optB88-vdW gives rock-salt CaSe (Fm-3m) (+1% uniaxial strain along [111]) a strain energy Es of 0.616 meV atom⁻¹ and a uniaxial stress (tension positive) of 0.743 GPa.
WC gives CsNaAg2Se2 (P-3m1) an atomic volume of 25.9 Å³/atom.
r2SCAN meta-GGA predicts that Zn₆Te₅O (#6) (remark: without LO-TO splitting) has a maximum zone-center phonon frequency (no LO-TO splitting) of 458 cm-1.
r²SCAN+D3(BJ)+SOC predicts that ordered In₀.₅Ga₀.₅S₀.₇₅Se₀.₂₅ (#160) (under biaxial strain of -1% in the (0001) plane) has a strain energy Es of 1.797 meV atom⁻¹ and a mean biaxial stress (tension positive) of -1.177 GPa.